Relaxed structures from a DFT study of SiH4 adsorbed on Si-terminated Mo3Si(110) precovered with 7.4 Br per nm²

They can include metastable forms and reference structures, such as a clean host or a free molecule. Learned potentials proposed many of the starting structures, and made any amorphous part.

A slab (Br10H4Mo48Si25), relaxed in rev-vdW-DF2 with the first 32 atoms held:
87
Lattice="11.9807 0 0 -3.9936 11.2955 0 0 0 27.5" pbc="T T F"
Si 5.99 0 6
Si 9.984 1.412 6
Si 1.997 2.824 6
Si 5.99 4.236 6
Si -1.997 5.648 6
Si 1.997 7.06 6
Si 5.99 8.472 6
Si -1.997 9.884 6
Mo 0.499 0.706 6.865
Mo 3.494 0.706 6.865
Mo -0.499 3.53 6.865
Mo 8.486 3.53 6.865
Mo 4.493 6.354 6.865
Mo 7.488 6.354 6.865
Mo 0.499 9.178 6.865
Mo 3.494 9.178 6.865
Mo 7.987 0.706 7.729
Mo 5.99 2.118 7.729
Mo 3.994 3.53 7.729
Mo 1.997 4.942 7.729
Mo 0 6.354 7.729
Mo -1.997 7.766 7.729
Mo 7.987 9.178 7.729
Mo 5.99 10.589 7.729
Mo 1.498 2.118 8.594
Mo 10.483 2.118 8.594
Mo 6.489 4.942 8.594
Mo 9.485 4.942 8.594
Mo 2.496 7.766 8.594
Mo 5.491 7.766 8.594
Mo -1.498 10.589 8.594
Mo 1.498 10.589 8.594
Si 4.01 1.421 9.437
Si 7.984 2.817 9.421
Si -0.014 4.249 9.421
Si 3.986 5.638 9.44
Si 7.99 7.05 9.441
Si -0.01 8.474 9.43
Si 4.002 9.885 9.43
Si -3.978 11.288 9.436
Mo 9.437 0.613 10.323
Mo 6.547 0.771 10.318
Mo 5.451 3.475 10.333
Mo 2.545 3.591 10.324
Mo 1.427 6.284 10.313
Mo 6.569 9.25 10.333
Mo -1.451 6.478 10.369
Mo -2.555 9.061 10.37
Mo 2.009 0.74 11.102
Mo 0.016 2.13 11.137
Mo 9.982 3.515 11.064
Mo 3.996 7.762 11.072
Mo 1.995 9.171 11.143
Mo -0.004 10.587 11.109
Mo 7.975 4.931 11.152
Mo 5.986 6.337 11.157
Mo 7.587 2.278 12.048
Mo 0.419 4.761 12.028
Mo 4.396 2.012 12.069
Mo 3.596 5.025 12.065
Mo 4.359 10.434 12.09
Mo 7.586 10.795 12.08
Mo 8.318 7.509 12.242
Mo -0.319 8.028 12.235
Si 6.044 0.026 12.705
Si 9.979 1.388 12.688
Si 9.981 5.596 12.663
Si 2.009 7.032 12.668
Si 5.972 8.463 12.668
Si -1.985 9.93 12.667
Si 2.057 2.874 12.854
Si 5.942 4.167 12.867
Br -0.765 4.845 14.509
Br -3.244 10.654 14.531
Br 4.854 0.848 14.579
Br 8.684 2.083 14.585
Br 3.05 6.194 14.586
Br 4.989 9.454 14.598
Br 8.286 7.305 14.75
Br -0.185 8.28 14.756
Br 1.839 2.644 15.143
Br 6.128 4.48 15.132
H 2.605 10.156 16.483
H 2.26 7.919 17.375
Si 2.067 9.374 17.633
H 0.617 9.672 17.799
H 2.802 9.761 18.871

A slab (Br10H4Mo48Si25), relaxed in rev-vdW-DF2 with the first 32 atoms held:
87
Lattice="11.9807 0 0 -3.9936 11.2955 0 0 0 27.5" pbc="T T F"
Si 5.99 0 6
Si 9.984 1.412 6
Si 1.997 2.824 6
Si 5.99 4.236 6
Si -1.997 5.648 6
Si 1.997 7.06 6
Si 5.99 8.472 6
Si -1.997 9.884 6
Mo 0.499 0.706 6.865
Mo 3.494 0.706 6.865
Mo -0.499 3.53 6.865
Mo 8.486 3.53 6.865
Mo 4.493 6.354 6.865
Mo 7.488 6.354 6.865
Mo 0.499 9.178 6.865
Mo 3.494 9.178 6.865
Mo 7.987 0.706 7.729
Mo 5.99 2.118 7.729
Mo 3.994 3.53 7.729
Mo 1.997 4.942 7.729
Mo 0 6.354 7.729
Mo -1.997 7.766 7.729
Mo 7.987 9.178 7.729
Mo 5.99 10.589 7.729
Mo 1.498 2.118 8.594
Mo 10.483 2.118 8.594
Mo 6.489 4.942 8.594
Mo 9.485 4.942 8.594
Mo 2.496 7.766 8.594
Mo 5.491 7.766 8.594
Mo -1.498 10.589 8.594
Mo 1.498 10.589 8.594
Si 4.009 1.421 9.437
Si 7.984 2.817 9.421
Si -0.014 4.249 9.421
Si 3.986 5.638 9.44
Si 7.99 7.05 9.441
Si -0.01 8.474 9.43
Si 4.002 9.885 9.43
Si -3.978 11.288 9.436
Mo 9.437 0.613 10.324
Mo 6.547 0.771 10.318
Mo 5.451 3.475 10.333
Mo 2.545 3.591 10.324
Mo 1.427 6.284 10.313
Mo 6.569 9.25 10.333
Mo -1.451 6.478 10.369
Mo -2.555 9.061 10.37
Mo 2.009 0.74 11.103
Mo 0.016 2.13 11.137
Mo 9.982 3.515 11.064
Mo 3.997 7.763 11.072
Mo 1.995 9.171 11.143
Mo -0.004 10.587 11.109
Mo 7.975 4.932 11.152
Mo 5.986 6.337 11.157
Mo 7.587 2.278 12.048
Mo 0.42 4.761 12.028
Mo 4.396 2.012 12.069
Mo 3.596 5.025 12.065
Mo 4.359 10.434 12.09
Mo 7.587 10.795 12.08
Mo 8.319 7.509 12.242
Mo -0.319 8.028 12.235
Si 6.044 0.027 12.705
Si 9.979 1.388 12.688
Si 9.981 5.596 12.663
Si 2.01 7.032 12.668
Si 5.973 8.463 12.668
Si -1.985 9.93 12.668
Si 2.057 2.874 12.854
Si 5.942 4.167 12.866
Br -0.764 4.846 14.509
Br -3.244 10.654 14.531
Br 4.852 0.85 14.578
Br 8.684 2.083 14.585
Br 3.051 6.194 14.585
Br 4.991 9.454 14.597
Br 8.286 7.305 14.75
Br -0.182 8.282 14.757
Br 1.839 2.645 15.143
Br 6.128 4.48 15.131
H 2.656 10.226 16.482
H 2.313 7.974 17.336
Si 2.116 9.424 17.618
H 0.666 9.717 17.784
H 2.848 9.792 18.863

A slab (Br10H4Mo48Si25), relaxed in rev-vdW-DF2 with the first 32 atoms held:
87
Lattice="11.9807 0 0 -3.9936 11.2955 0 0 0 27.5" pbc="T T F"
Si 5.99 0 6
Si 9.984 1.412 6
Si 1.997 2.824 6
Si 5.99 4.236 6
Si -1.997 5.648 6
Si 1.997 7.06 6
Si 5.99 8.472 6
Si -1.997 9.884 6
Mo 0.499 0.706 6.865
Mo 3.494 0.706 6.865
Mo -0.499 3.53 6.865
Mo 8.486 3.53 6.865
Mo 4.493 6.354 6.865
Mo 7.488 6.354 6.865
Mo 0.499 9.178 6.865
Mo 3.494 9.178 6.865
Mo 7.987 0.706 7.729
Mo 5.99 2.118 7.729
Mo 3.994 3.53 7.729
Mo 1.997 4.942 7.729
Mo 0 6.354 7.729
Mo -1.997 7.766 7.729
Mo 7.987 9.178 7.729
Mo 5.99 10.589 7.729
Mo 1.498 2.118 8.594
Mo 10.483 2.118 8.594
Mo 6.489 4.942 8.594
Mo 9.485 4.942 8.594
Mo 2.496 7.766 8.594
Mo 5.491 7.766 8.594
Mo -1.498 10.589 8.594
Mo 1.498 10.589 8.594
Si 11.972 0.015 9.438
Si 4.006 1.415 9.447
Si 8.001 2.813 9.412
Si 0.004 4.259 9.419
Si 3.977 5.646 9.439
Si 0.006 8.469 9.407
Si 4.015 9.899 9.424
Si 7.998 7.069 9.467
Mo 6.557 0.789 10.328
Mo 5.449 3.483 10.326
Mo 2.544 3.58 10.329
Mo -1.462 6.455 10.312
Mo -2.55 9.129 10.338
Mo 6.565 9.234 10.319
Mo 9.43 0.606 10.409
Mo 1.456 6.288 10.371
Mo 1.994 0.712 11.15
Mo 0.024 2.14 11.12
Mo 9.986 3.537 11.073
Mo 5.991 6.327 11.136
Mo 4.012 7.78 11.115
Mo 2.011 9.197 11.093
Mo -0.029 10.581 11.09
Mo 7.966 4.941 11.156
Mo 7.604 2.342 12.039
Mo 0.386 4.738 12.033
Mo -0.399 7.985 12.017
Mo 4.394 2.04 12.054
Mo 3.598 5.048 12.063
Mo 7.623 10.717 12.066
Mo 4.297 10.326 12.189
Mo 8.467 7.677 12.279
Si 1.955 11.287 12.644
Si 10.033 1.481 12.725
Si 9.97 5.673 12.662
Si 2.034 7.111 12.736
Si 6.009 8.43 12.695
Si 2.045 2.864 12.856
Si 5.931 4.203 12.856
Si -2 9.897 12.852
H 9.062 7.665 13.944
H 5.781 8.164 14.362
Br 11.259 0.344 14.511
Br 5.032 0.956 14.54
Br 8.499 2.342 14.499
Br -0.756 4.891 14.526
Br 3.294 6.027 14.537
Br 0.601 8.102 14.47
Si 7.415 7.898 14.595
Br 4.047 10.132 14.721
Br 1.91 2.665 15.144
Br -1.752 10.239 15.14
Br 6.034 4.348 15.181
H 7.24 6.614 15.316
H 7.624 9.042 15.509

A slab (Br10H4Mo48Si25), relaxed in rev-vdW-DF2 with the first 32 atoms held:
87
Lattice="11.9807 0 0 -3.9936 11.2955 0 0 0 27.5" pbc="T T F"
Si 5.99 0 6
Si 9.984 1.412 6
Si 1.997 2.824 6
Si 5.99 4.236 6
Si -1.997 5.648 6
Si 1.997 7.06 6
Si 5.99 8.472 6
Si -1.997 9.884 6
Mo 0.499 0.706 6.865
Mo 3.494 0.706 6.865
Mo -0.499 3.53 6.865
Mo 8.486 3.53 6.865
Mo 4.493 6.354 6.865
Mo 7.488 6.354 6.865
Mo 0.499 9.178 6.865
Mo 3.494 9.178 6.865
Mo 7.987 0.706 7.729
Mo 5.99 2.118 7.729
Mo 3.994 3.53 7.729
Mo 1.997 4.942 7.729
Mo 0 6.354 7.729
Mo -1.997 7.766 7.729
Mo 7.987 9.178 7.729
Mo 5.99 10.589 7.729
Mo 1.498 2.118 8.594
Mo 10.483 2.118 8.594
Mo 6.489 4.942 8.594
Mo 9.485 4.942 8.594
Mo 2.496 7.766 8.594
Mo 5.491 7.766 8.594
Mo -1.498 10.589 8.594
Mo 1.498 10.589 8.594
Si 3.991 1.407 9.439
Si 7.983 2.82 9.434
Si 0.004 4.24 9.434
Si 3.996 5.652 9.438
Si 8.006 7.067 9.437
Si 0.008 8.462 9.419
Si 3.986 9.893 9.418
Si 7.968 11.288 9.437
Mo 9.416 0.644 10.319
Mo 5.446 3.429 10.339
Mo 2.541 3.631 10.34
Mo -1.428 6.416 10.32
Mo -2.54 9.113 10.325
Mo 6.534 9.242 10.325
Mo 6.546 0.816 10.358
Mo 1.442 6.243 10.357
Mo 1.982 0.672 11.1
Mo 0.006 2.122 11.102
Mo 7.979 4.938 11.104
Mo 6.005 6.386 11.101
Mo 4.01 7.778 11.143
Mo 1.997 9.178 11.068
Mo -0.016 10.577 11.145
Mo 9.984 3.531 11.156
Mo -0.402 7.947 12.04
Mo 4.395 10.405 12.037
Mo 4.395 1.911 12.087
Mo 3.594 5.15 12.088
Mo 8.386 7.675 12.064
Mo 7.588 10.679 12.064
Mo 7.641 2.36 12.246
Mo 0.344 4.702 12.246
Si 5.986 0.014 12.694
Si 9.974 1.39 12.679
Si 1.972 2.788 12.66
Si 6.008 4.271 12.665
Si -1.986 5.672 12.681
Si 2.002 7.046 12.692
Si 6.051 8.526 12.855
Si -2.057 9.828 12.856
Br 3.167 2.054 14.531
Br 4.797 5.003 14.541
Br 0.719 7.885 14.519
Br 3.301 10.472 14.509
Br 11.062 0.593 14.583
Br 8.903 6.464 14.584
Br 7.741 2.619 14.782
Br 0.259 4.443 14.779
Br 5.87 8.288 15.147
Br -1.875 10.061 15.147
H 4.984 0.368 16.497
H 5.238 2.628 17.358
Si 5.48 1.185 17.643
H 6.937 0.944 17.83
H 4.741 0.791 18.875

A slab (Br10H4Mo48Si25), relaxed in rev-vdW-DF2 with the first 32 atoms held:
87
Lattice="11.9807 0 0 -3.9936 11.2955 0 0 0 27.5" pbc="T T F"
Si 5.99 0 6
Si 9.984 1.412 6
Si 1.997 2.824 6
Si 5.99 4.236 6
Si -1.997 5.648 6
Si 1.997 7.06 6
Si 5.99 8.472 6
Si -1.997 9.884 6
Mo 0.499 0.706 6.865
Mo 3.494 0.706 6.865
Mo -0.499 3.53 6.865
Mo 8.486 3.53 6.865
Mo 4.493 6.354 6.865
Mo 7.488 6.354 6.865
Mo 0.499 9.178 6.865
Mo 3.494 9.178 6.865
Mo 7.987 0.706 7.729
Mo 5.99 2.118 7.729
Mo 3.994 3.53 7.729
Mo 1.997 4.942 7.729
Mo 0 6.354 7.729
Mo -1.997 7.766 7.729
Mo 7.987 9.178 7.729
Mo 5.99 10.589 7.729
Mo 1.498 2.118 8.594
Mo 10.483 2.118 8.594
Mo 6.489 4.942 8.594
Mo 9.485 4.942 8.594
Mo 2.496 7.766 8.594
Mo 5.491 7.766 8.594
Mo -1.498 10.589 8.594
Mo 1.498 10.589 8.594
Si 4 1.425 9.417
Si 7.981 2.825 9.422
Si 4.003 5.652 9.428
Si 8.015 7.066 9.414
Si -0.004 8.472 9.42
Si 3.989 9.901 9.45
Si 7.984 11.285 9.434
Si 0.002 4.242 9.472
Mo 9.449 0.658 10.34
Mo 6.548 0.805 10.348
Mo 2.522 3.623 10.307
Mo -1.41 6.407 10.324
Mo 6.517 9.249 10.322
Mo 5.436 3.439 10.358
Mo 1.451 6.28 10.354
Mo -2.547 9.1 10.36
Mo 1.99 0.716 11.08
Mo 7.992 4.938 11.09
Mo 6.006 6.395 11.089
Mo 3.995 7.772 11.14
Mo 1.992 9.153 11.102
Mo 0.008 10.604 11.1
Mo -0.021 2.113 11.169
Mo 9.981 3.505 11.181
Mo 3.567 5.116 12.019
Mo 8.313 7.581 12.028
Mo 7.546 10.715 12.047
Mo 4.349 1.892 12.083
Mo 7.631 2.345 12.135
Mo -0.325 7.923 12.064
Mo 4.431 10.472 12.067
Mo 0.443 4.862 12.302
Si 5.97 0.006 12.676
Si 1.981 2.853 12.673
Si 6.02 4.298 12.667
Si -1.944 5.667 12.683
Si -1.946 9.916 12.705
Si 5.998 8.532 12.844
Si 9.972 1.343 12.87
Si 2.019 7.051 12.854
H 0.976 4.933 14.049
Br 4.719 5.088 14.455
Br 8.746 6.55 14.509
Br -0.488 8.854 14.526
Br -3.373 10.615 14.497
Br 3.211 10.605 14.539
Br 3.22 1.992 14.568
Br 7.296 2.8 14.648
H -1.223 3.987 15.102
Br 5.868 8.361 15.143
Br 10.252 1.421 15.176
Br 2.365 7.28 15.155
Si -0.045 4.864 15.266
H -0.405 6.229 15.701
H 0.957 4.228 16.17

A slab (Br10H4Mo48Si25), relaxed in rev-vdW-DF2 with the first 32 atoms held:
87
Lattice="11.9807 0 0 -3.9936 11.2955 0 0 0 25" pbc="T T F"
Si 5.99 0 6
Si 9.984 1.412 6
Si 1.997 2.824 6
Si 5.99 4.236 6
Si -1.997 5.648 6
Si 1.997 7.06 6
Si 5.99 8.472 6
Si -1.997 9.884 6
Mo 0.499 0.706 6.865
Mo 3.494 0.706 6.865
Mo -0.499 3.53 6.865
Mo 8.486 3.53 6.865
Mo 4.493 6.354 6.865
Mo 7.488 6.354 6.865
Mo 0.499 9.178 6.865
Mo 3.494 9.178 6.865
Mo 7.987 0.706 7.729
Mo 5.99 2.118 7.729
Mo 3.994 3.53 7.729
Mo 1.997 4.942 7.729
Mo 0 6.354 7.729
Mo -1.997 7.766 7.729
Mo 7.987 9.178 7.729
Mo 5.99 10.589 7.729
Mo 1.498 2.118 8.594
Mo 10.483 2.118 8.594
Mo 6.489 4.942 8.594
Mo 9.485 4.942 8.594
Mo 2.496 7.766 8.594
Mo 5.491 7.766 8.594
Mo -1.498 10.589 8.594
Mo 1.498 10.589 8.594
Si -0.005 0.018 9.44
Si 7.992 2.816 9.425
Si 0.01 4.25 9.415
Si 3.981 5.639 9.444
Si 0.013 8.466 9.428
Si 3.989 9.897 9.417
Si 4.008 1.415 9.46
Si 7.988 7.063 9.456
Mo 5.463 3.485 10.339
Mo 2.559 3.578 10.339
Mo -1.451 6.43 10.301
Mo -2.543 9.127 10.336
Mo 6.535 9.255 10.296
Mo 9.411 0.629 10.366
Mo 6.558 0.797 10.359
Mo 1.451 6.273 10.378
Mo 0.039 2.137 11.101
Mo 9.984 3.535 11.094
Mo 5.995 6.353 11.148
Mo 4 7.766 11.094
Mo 1.994 9.188 11.104
Mo -0.023 10.582 11.108
Mo 2.003 0.706 11.155
Mo 7.979 4.942 11.153
Mo 0.366 4.721 12.044
Mo -0.481 7.932 12.04
Mo 7.612 10.648 12.042
Mo 4.419 2.057 12.083
Mo 7.652 2.329 12.139
Mo 3.618 5.034 12.081
Mo 8.455 7.733 12.103
Mo 4.32 10.376 12.088
Si 10.033 1.466 12.669
Si -2.011 5.72 12.695
Si 2.046 7.084 12.727
Si 6.041 8.482 12.701
Si 1.994 11.278 12.688
Si 2.035 2.834 12.854
Si 5.987 4.255 12.87
Si -2.025 9.863 12.888
Br 11.18 0.471 14.459
Br -0.782 4.804 14.534
Br 0.642 8.08 14.462
Br 4.907 0.923 14.556
Br 3.237 5.898 14.551
Br 4.705 9.355 14.563
Br 8.141 2.133 14.652
Br 6.415 4.977 15.025
Br 1.898 2.611 15.142
Br -1.909 10.117 15.178
H 7.549 7.953 15.771
Si 7.408 8.193 17.237
H 7.347 9.661 17.492
H 6.151 7.552 17.719
H 8.579 7.607 17.948
